At the HSE level, AlAs2Ga2P (space group Cm) (remark: doubtful: it includes the strain energy of another functional's geometry) shows a heat of formation of -0.5 eV atom⁻¹.